r2SCAN+rVV10 gives the reaction O-H* + GaCl3 → O-GaCl2* + HCl at a full inhibitor layer of aniline (bound by aniline + OH* → C6H6N* + H2O; 4.5 per nm²) on amorphous Al2O3 with 7.2 OH per nm² (1.11 nm² cell) (remark: one patch of a glass that a learned potential made; the slab has a lower form) a transition-state H–Cl distance (reacting atoms) of 1.69 Å, a transition-state Ga-O distance of the reacting pairs, shorter of the two of 2.14 Å, a larger reactive Ga-O separation at the transition state of 3.14 Å, a transition-state O–H distance (reacting atoms) of 1.10 Å and a transition-state Ga–Cl distance (reacting atoms) of 2.57 Å.
r2SCAN+rVV10 predicts that the reaction [C4H9O3P]H* + MoO2Cl2 → [C4H9O3P]MoO2Cl* + HCl at a full inhibitor layer of butylphosphonic acid (bound by BuPO3H2 + OH* → PC4H10O3* + H2O; 1.4 per nm²) on amorphous WO3 with 4.1 × 10¹⁴ OH/cm² (model of W native oxide) (1.46 nm² supercell) (remark: one patch of a glass that a learned potential made) has a transition-state H–Cl distance (reacting atoms) of 1.44 Å, a transition-state Mo–O distance (reacting atoms) of 2.36 Å, a transition-state O–H distance (reacting atoms) of 1.36 Å and a transition-state Mo–Cl distance (reacting atoms) of 2.67 Å.
r2SCAN+rVV10 predicts that the reaction N-H* + HfCl4 → N-HfCl3* + HCl at a full inhibitor layer of aniline (bound by aniline + NH2* → C6H6N* + NH3; 3.8 per nm²), less one molecule per cell, on aminated m-HfO2(001) (3.8 μ-NH2 and 3.8 μ-OH per nm²) (1.06 nm² supercell) (remark: the slab has a lower form) has a transition-state H–Cl distance (reacting atoms) of 1.40 Å, a transition-state Hf–N distance (reacting atoms) of 2.07 Å, a transition-state N–H distance (reacting atoms) of 1.64 Å and a transition-state Hf–Cl distance (reacting atoms) of 3.44 Å.